Computed values

cubic LiI
functional: PBEsol0
calculated E_g: 5.9 eV
measured: band gap = 6.0 eV

Ba2NF (P-3m1)
functional: r²SCAN
calculated E_g: 1.8 eV

Ga3AlN4 (P3m1)
functional: HSE06@PBE
calculated E_g: 3.6 eV
measured: Al0.25Ga0.75N (alloy): optical gap = 4.2 eV (film, nanostructure, 10 K, approximate absorption edge, waveguide layer in GaN quantum dot heterostructure, photoluminescence excitation)

KLiH2O2 (Pm)
functional: GW (G0W0@PBE)
calculated E_g: 5.8 eV